{"formula": "film of TaO2(101) (P42/mnm) on ScPtSb(110) (F-43m)", "xc": "r2SCAN+rVV10", "remark": "this method failed a lab check: work of separation", "W_sep [J/m2]": 1.49}
{"formula": "Cmc21 Cs2Se3(010) on Cmme Pb2OClF(010)", "xc": "r2SCAN+rVV10", "W_sep [J/m2]": 0.25, "closest atomic contact across the interface [Å]": 3.55, "interfacial dipole energy [eV]": -1.29}
{"formula": "film of ZnGa2Te4(100) (I-4) on ZrOS(100) (P213)", "xc": "r2SCAN+rVV10", "W_sep [J/m2]": 1.27, "closest atomic contact across the interface [Å]": 2.27, "interfacial dipole energy [eV]": 0.22}
{"formula": "In3Cr in contact with amorphous HfO2", "xc": "r2SCAN meta-GGA", "remark": "a learned potential made the glass", "work function of the separated electrode [eV]": 3.896, "unrelaxed work of adhesion [J/m2]": 0.953}
{"formula": "Eu on β-Ga2O3(001)", "xc": "r2SCAN meta-GGA", "interfacial energy [J/m2]": -4.46}
{"formula": "film of NiSb(10-11) (P63/mmc) on AuBr(001) (P42/ncm)", "xc": "r2SCAN+rVV10", "closest atomic contact across the interface [Å]": 2.41, "interfacial dipole energy [eV]": -0.22}
{"formula": "monolayer ZrSe3 on WSi2(110)", "xc": "r2SCAN+rVV10 with HSE06 band edges", "remark": "the sheet didn't stay whole; this method failed a lab check: a barrier's change between two contacts, against spectra", "n-type barrier height [eV]": 0.293, "p-type barrier height [eV]": 0.931}
{"formula": "film of RhSi(100) (P213) on Bi12SiO20(100) (I23)", "xc": "r2SCAN+rVV10", "remark": "this method failed a lab check: work of separation", "W_sep [J/m2]": 1.30}